Calculated properties

* hexagonal LaGaAl (P-6m2, no. 187): r2SCAN electric field gradient V<sub>zz</sub> at La 3.11 ×10²¹ V/m², η<sub>Q</sub>(La) 0.00, absolute value of eQV_zz/h at the lanthanum nucleus 15.5 MHz, frequency of the uppermost La NQR line 3.32 MHz, electric field gradient V<sub>zz</sub> at Ga 1.52 ×10²¹ V/m², η<sub>Q</sub>(Ga) 0.00
* TaSe2 (Fmm2): HSE06 computed band gap 0.5 eV [measured: TaSe2 (2H, P63/mmc): band gap 0 eV (a metal, no gap)]
* tetragonal Sr<sub>2</sub>LaIn (P4mm, no. 99): r2SCAN closest La–In contact distance 3.40 angstrom, closest Sr–In contact distance 3.53 angstrom, closest Sr–La contact distance 3.86 angstrom
* triclinic PaPuV<sub>2</sub>O<sub>8</sub> (P1, no. 1): r2SCAN+U plutonium 5f occupation number per atom 4.7, occupied Pu 5f band center relative to the valence band maximum -2.63 eV, vanadium 3d occupation number per atom 3.0, occupied V 3d band center relative to the valence band maximum -3.34 eV, oxygen 2p occupation number per atom 4.8, occupied O 2p band center relative to the valence band maximum -4.22 eV
* hexagonal Mg<sub>2</sub>Ga (P-62m, no. 189): r2SCAN DOS at E<sub>F</sub> 0.30 per eV per atom
* hexagonal Sc<sub>5</sub>ZrIn<sub>3</sub> (P6<sub>3</sub>/mcm, no. 193): r2SCAN closest Sc–In contact distance 2.90 angstrom, nearest-neighbour Sc–Sc distance 3.13 angstrom, nearest-neighbour Zr–Zr distance 3.13 angstrom
* orthorhombic SrYAgSe<sub>3</sub> (Cmcm, no. 63): r2SCAN+rVV10 shifted to the HSE06 gap refractive index along the a axis at 589 nm 2.81, RI at 589 nm (along b) 2.76, index of refraction along c at a wavelength of 589 nm 2.78
* SrGeRuO5 (C2/c): r2SCAN shifted to the HSE06 gap refractive index at 589 nm normal to the bc plane 2.11, RI at 589 nm (along b) 2.16, index of refraction along c at a wavelength of 589 nm 3.51
* tetragonal Y<sub>5</sub>Ru<sub>4</sub>Rh (P4/mmm, no. 123): r2SCAN ε″ (interband, 0.5 eV) 50, ε″ (interband, 0.75 eV) 16, ε″ (interband, 1 eV) 8.0, ε″ (interband, 1.25 eV) 8.8, ε″ (interband, 1.5 eV) 11, ε″ (interband, 2 eV) 11
* Zr2Pt2In (P4/mbm): r2SCAN ε″ (interband, 0.5 eV) 37, ε″ (interband, 0.75 eV) 36, ε″ (interband, 1 eV) 43, ε″ (interband, 1.25 eV) 32, ε″ (interband, 1.5 eV) 25, ε″ (interband, 2 eV) 17
* triclinic C<sub>8</sub>H<sub>15</sub>N<sub>3</sub>S (P-1, no. 2): r2SCAN+rVV10 mean Bader effective charge Q<sub>B</sub> of C 0.21 e, mean Bader effective charge Q<sub>B</sub> of H 0.10 e, mean Bader effective charge Q<sub>B</sub> of N -1.01 e, mean Bader effective charge Q<sub>B</sub> of S -0.16 e
* HfAu3 (Pmmn): r2SCAN ε′(633 nm) 0.00, ε<sub>2</sub> at 633 nm 16